Computed values

monoclinic HfO₂ [P2₁/c, no. 14], point defect Ir_Hf, charge 0, spin 1/2, about C1 symmetry, nucleus: Hf with 7 O at 2.04 to 2.22 Å, 3.18 Å from the atom with the most spin by DD-PBE0 on HSE06 geometries => net spin on the atom (in its Voronoi cell) 0.002 electrons
β-CSi, point defect Mn_Si, 3C polytype, charge -1, spin 2, about Cs symmetry, nucleus: C with 3 Si at 1.82 to 1.86 Å and 1 Mn at 2.01 Å, 2.01 Å from the atom with the most spin, mean of 2 alike by r2SCAN on HSE06 geometries => net spin on the atom (in its Voronoi cell) -0.003 electrons
diamond cubic Si, Te_Si-Zn_Si, charge +1, spin 1/2, about Cs symmetry, nucleus: Si with 4 Si at 2.35 to 2.36 Å, 3.78 Å from the atom with the most spin, mean of 2 alike by DD-PBE0 on HSE06 geometries (remark: probably depends on the cell's size) => net spin on the atom (in its Voronoi cell) 0.013 electrons